Compound & Symmetry & Case & Functional & Result \\
\hline
InS (indium monosulfide) & I4/m & temperature: 300 & Boltzmann equation in PET-MAD, on a structure that the potential relaxed and DFT didn't & coherence fraction κ$_{C}$/κ$_{L}$ at 300 K (MLIP, BTE) 2.08 %; fractional four-phonon scattering rate Γ$_{4}$/Γ$_{tot}$ of heat-carrying phonons at 300 K from the Boltzmann transport equation (BTE) using an ML interatomic potential 13.2 %; MLIP-BTE mean free path Λ$_{50}$ at 50% thermal conductivity accumulation at 300 K 66.9 nm; lattice thermal conductivity κ$_{a}$ at 300 K (Boltzmann transport, ML potential) 2.79 W/mK; lattice thermal conductivity κ$_{b}$ at 300 K from BTE calculations with an ML potential 2.79 W/mK; κ$_{L}$,c(300 K) from MLIP + phonon BTE 10.59 W/mK \\
Cs$_{2}$CuVTe$_{3}$S & P$\bar{1}$ & - & HSE06 & computed smallest direct band-gap energy E$_{g}$,dir 1.54 eV; computed band-gap energy (incl. SOC) 1.47 eV \\
InTeI & P3m1 & - & an independent-particle absorption spectrum (r2SCAN+rVV10, shifted to HSE06's gap) & computed offset of the absorption edge above E$_{g}$ 0.10 eV; optical birefringence at 589 nm 0.051; refractive index n (λ = 589 nm) 2.80 \\
MgAl$_{2}$SiP$_{4}$(102) surface & I$\bar{4}$2m & - & r2SCAN+rVV10 & valence band maximum below the vacuum level 5.8 eV \\